With r²SCAN+rVV10, we obtain for CaSnTe2 (#123) (remark: without LO-TO splitting) a top zone-centre optical mode of 171 cm⁻¹.

With Meep, on r²SCAN, we obtain for ScHfIr2BiTe (#82) a wire-grid polarizer extinction ratio at 365 nm of 43.6 dB and an optical transmission through the wire-grid polarizer (WGP) at 365 nm of 61 %.

With Boltzmann equation in PET-MAD, on a structure that the potential relaxed and DFT didn't, we obtain for Ca2MgC3O9 (#5) (temperature: 300) a phonon ⟨Γ/ω⟩ at room temperature (MLIP, BTE) of 8.10 %.

With r2SCAN, we obtain for CdGaSbS (Pmn21) a shear elastic modulus of 26 GPa and an elastic modulus of 68 GPa.

With r²SCAN+rVV10, we obtain for Ca3MgTe2Br4 (#160) a magnetization M of 0.00 μB per atom.

With HSE06, we obtain for WB6O12 (#58) a calculated VBM–CBM gap of 4.71 eV.

With r²SCAN with independent particles and HSE06's gap, we obtain for Sr2AgO3 (#63) a spread of the absorption onset energy E_onset between polarisations of 0.27 eV, an IPA optical dielectric constant of 5.89, a theoretical maximum solar cell efficiency for a film 500 nm thick of 22.5 % and an α(589 nm) of 11.66 per μm.

Calculations on MgGa4Al7Nb3O24 (#8) with r2SCAN yield a magnetization M of 0.00 μB per atom.